Simulation summary

compound  symmetry  functional  result
Ba2Zn3  Immm  DFT (PBEsol)  lowest optical phonon frequency at Γ (imaginary shown as negative) 62.94 cm^-1
Zn3HgW2O8  P1  DFT-LDA  hole eff. mass (directional harmonic avg.) 0.418 mₑ